DFT results

- Ni adatom on Ni/Si-terminated δ-Ni2Si(101), ideal cut, lowest-energy termination: PBEsol + transition-state theory with r²SCAN vibrations (remark: the same calculation in r2SCAN missed its lab check on pure metals' adatoms; a lower path may exist; uses lower magnetic states in which it wasn't relaxed) log10 of the defect's own diffusion coefficient in cm²/s at 300 °C (across [010]) -14.1, log10 of the surface mass-transport diffusivity δD in cm³/s at 100 °C (across [010], stoichiometric crystal) -37.8, log10 of the surface mass-transport diffusivity δD in cm³/s at 300 °C (across [010], stoichiometric crystal) -27.6, log10 of the surface mass-transport diffusivity δD in cm³/s at 400 °C (across [010], stoichiometric crystal) -24.8